DFT results

r²SCAN+U run on SrCrF5 (P212121) finished: density = 4.20 g/cm³
DFT (r2SCAN) run on BaZnSb2O5 (I-4c2) finished: density = 4.99 g/cm³, signed distance to the hull of all other phases (positive above) = 72 meV per atom, E_coh = 4.37 eV/atom
DFT (r2SCAN) run on Hf2TiN4 (Pnma) finished: density = 9.91 g/cm³, signed distance to the hull of all other phases (positive above) = 54 meV per atom, E_coh = 6.99 eV/atom
DFT (r2SCAN) run on Li6O2(O2) (C2/m) finished: density = 2.11 g/cm³, signed distance to the hull of all other phases (positive above) = 15 meV per atom, E_coh = 3.87 eV/atom
DFT (r2SCAN) run on Fe2Ru3IrSn2 (Pn-3m) finished: density = 11.76 g/cm³, signed distance to the hull of all other phases (positive above) = 4 meV per atom, E_coh = 5.37 eV/atom, DOS(EF) = 0.20 per eV per atom
r²SCAN+rVV10 run on Cr2WSe5 (P-3) finished: density = 6.85 g/cm³, signed distance to the hull of all other phases (positive above) = 47 meV per atom, E_coh = 4.38 eV/atom, DOS(EF) = 0.21 per eV per atom
DFT (r2SCAN) run on ordered Sn0.7Ge0.3 (P1) finished: density = 5.57 g/cm³, signed distance to the hull of all other phases (positive above) = 30 meV per atom, E_coh = 3.42 eV/atom, DOS(EF) = 0.01 per eV per atom
r²SCAN+rVV10 run on Sc3Si4Bi3 (P-62m) finished: density = 6.44 g/cm³, signed distance to the hull of all other phases (positive above) = 89 meV per atom, E_coh = 4.40 eV/atom, DOS(EF) = 0.28 per eV per atom
DFT (r2SCAN) run on FeGaB (P2/c) finished: density = 6.67 g/cm³, signed distance to the hull of all other phases (positive above) = 42 meV per atom, E_coh = 4.70 eV/atom, DOS(EF) = 0.38 per eV per atom
DFT (r2SCAN) run on Mg2Zn2SiN4 (I-42m) finished: density = 4.30 g/cm³, signed distance to the hull of all other phases (positive above) = 201 meV per atom, E_coh = 3.96 eV/atom
r²SCAN+U run on CoPd2ZrO6 (C2/c) finished: density = 6.64 g/cm³, signed distance to the hull of all other phases (positive above) = 78 meV per atom
DFT (r2SCAN) run on ordered K0.75Li0.25Ge (Pnma) finished: density = 2.95 g/cm³, signed distance to the hull of all other phases (positive above) = -3 meV per atom, E_coh = 2.78 eV/atom
DFT (r2SCAN) run on TiMo3Sn2 (P3m1) finished: density = 7.42 g/cm³, signed distance to the hull of all other phases (positive above) = 51 meV per atom, E_coh = 4.76 eV/atom, DOS(EF) = 0.38 per eV per atom
DFT (r2SCAN) run on Sr2Mg3O5 (C2/m) finished: density = 4.29 g/cm³, signed distance to the hull of all other phases (positive above) = 79 meV per atom, E_coh = 5.19 eV/atom
r²SCAN+rVV10 run on Au3SeF (P-1) finished: density = 12.07 g/cm³, signed distance to the hull of all other phases (positive above) = 51 meV per atom, E_coh = 3.44 eV/atom, DOS(EF) = 0.14 per eV per atom
DFT (r2SCAN) run on LaNbSn2 (Cmcm) finished: density = 7.27 g/cm³, signed distance to the hull of all other phases (positive above) = 79 meV per atom, E_coh = 4.75 eV/atom, DOS(EF) = 0.69 per eV per atom
DFT (r2SCAN) run on Zn2GeO3 (P21/c) finished: density = 5.21 g/cm³, signed distance to the hull of all other phases (positive above) = 186 meV per atom, E_coh = 3.94 eV/atom
r²SCAN+rVV10 run on Na2Sn3S4 (R-3m) finished: density = 4.15 g/cm³, signed distance to the hull of all other phases (positive above) = 283 meV per atom, E_coh = 3.31 eV/atom, DOS(EF) = 0.01 per eV per atom
r²SCAN+rVV10 run on AgFe2SnC2O4F12 (C2/m) finished: density = 3.44 g/cm³, signed distance to the hull of all other phases (positive above) = 34 meV per atom, E_coh = 4.55 eV/atom
r²SCAN+rVV10 run on ScAl4Bi4 (Pm) finished: density = 7.16 g/cm³, signed distance to the hull of all other phases (positive above) = 59 meV per atom
DFT (r2SCAN) run on RaCuNbS4 (I-4) finished: density = 4.82 g/cm³, E_coh = 4.74 eV/atom
DFT (r2SCAN) run on AgPtAuO2 (P2/m) finished: density = 12.90 g/cm³, DOS(EF) = 0.25 per eV per atom
DFT (r2SCAN) run on Cr4CH2 (Pbam), NSP calculation finished: density = 6.69 g/cm³, E_coh = 3.65 eV/atom, DOS(EF) = 0.551 per eV per atom
r²SCAN+rVV10 run on YInHfTe5 (P3) finished: density = 6.15 g/cm³, signed distance to the hull of all other phases (positive above) = 49 meV per atom, E_coh = 4.25 eV/atom, DOS(EF) = 0.12 per eV per atom